Computed values

compound  space group  system  theory  remark  result
RhNi3  -  (100) film, about 8 Å thick ({0001} on the underlying hexagonal axes)  DFT-LDA  -  density of states within about 0.2 eV of the Fermi level 1.720 states/eV per atom; spin polarisation near the Fermi level -46.30 %; largest spin moment on one atom 0.780 μB
AlNbRh2  P4/mmm  (110) surface, 6.1 Å film  DFT (PBEsol)  -  density of states within about 0.2 eV of the Fermi level 0.664 states/eV per atom
Ta2Mo3  R-3m  (0001) surface, 4.6 Å film  r²SCAN+SOC  -  density of states within about 0.2 eV of the Fermi level 1.112 states/eV per atom
Nb2Ru3Ti  P-3m1  -  vdW-DF3-opt1  -  density of states within about 0.2 eV of the Fermi level 1.357 states/eV per atom
MnCoZn2  I4/mmm  (100) surface, 3.6 Å film  DFT (PBEsol)  -  density of states within about 0.2 eV of the Fermi level 0.502 states/eV per atom; spin polarisation near the Fermi level -36.97 %; largest spin moment on one atom 3.377 μB
CdF6K2Na  I4/m  (100) surface, 6.0 Å film  DFT (PBEsol)  doubtful: the average over energy may be far from the value at the Fermi level itself, and can even change the other way  density of states within about 0.2 eV of the Fermi level 1.233 states/eV per atom
CoRh2Ru  P4/mmm  (110) surface, 5.6 Å film  r2SCAN meta-GGA  -  density of states within about 0.2 eV of the Fermi level 1.161 states/eV per atom; spin polarisation near the Fermi level -8.12 %; largest spin moment on one atom 2.141 μB
RhRuTe4  P21/c  (001) surface, 12.8 Å film  vdW-DF3-opt1  -  density of states within about 0.2 eV of the Fermi level 0.478 states/eV per atom
Au5Pd4  I4/mmm  (100) surface, 4.3 Å film  HSE03  doubtful  density of states within about 0.2 eV of the Fermi level 0.379 states/eV per atom
michenerite (BiPdTe)  -  (001) surface, 10.0 Å film  optB88-vdW  -  density of states within about 0.2 eV of the Fermi level 0.452 states/eV per atom
ordered Ba0.5Sr0.5Au2  P6/mmm  (11-20) surface, 7.1 Å film  TASK  -  density of states within about 0.2 eV of the Fermi level 0.271 states/eV per atom
Pt5In  C2/m  -  DFT (PBEsol)  -  density of states within about 0.2 eV of the Fermi level 0.913 states/eV per atom